First-principles data

Q: What does rev-vdW-DF2 give for MoO(HCl)(NH)Cl$_{2}$/β-Mo$_{2}$N(001) (mixed Mo/N termination) (remark: some starts fell apart, so it may be short-lived)?
A: The shortest bond from adsorbate Mo to surface Mo is 2.71 Å, the shortest Cl–Mo bond length between adsorbate and surface is 2.46 Å, the shortest N–Mo bond length between adsorbate and surface is 1.99 Å, the shortest O–Mo bond length between adsorbate and surface is 1.96 Å, the longest Mo–Cl bond in the adsorbed species is 2.79 Å and the internal Cl-H bond length of the adsorbate is 1.30 Å.

Task: estimate the rev-vdW-DF2 result for MoF5 adsorbed on Mo(111) (remark: some starts fell apart, so it may be short-lived).
Answer: shortest bond from adsorbate Mo to surface Mo 2.70 Å, shortest F–Mo bond length between adsorbate and surface 2.04 Å and longest Mo–F bond in the adsorbed species 2.18 Å